Po in Pm-3m, (311) surface, 6.0 Å film | DFT-HSE06 (remark: doubtful) | calculated smallest direct gap 0.597 eV